Simulation summary

Within r2SCAN+U+rVV10, MgMnBr₆ [P3̄1m] is found to have an effective density of valence states at 300 K of 7.7e+19 per cm³, a distance to the next valence band of its spin of 0.48 eV and a distance to the valence top of the other spin of 0.04 eV.